DFT results

r2SCAN run on P substituting for Co at the coincidence interface of Si-terminated CoSi2(111) with N-terminated WC-type TaN(0001), one solute atom per 0.86 nm², matched at 7:12 surface cells, rotated by 10.9°, TaN strained by -2.2% and -2.2% (remark: not checked against measurements; an idealized interface, with no sites tried inside the TaN; a lower structure may exist; the clean interface may be only metastable) finished: segregation energy from a substitutional site in bulk CoSi2 (negative if bound) (most stable site) = -0.51 eV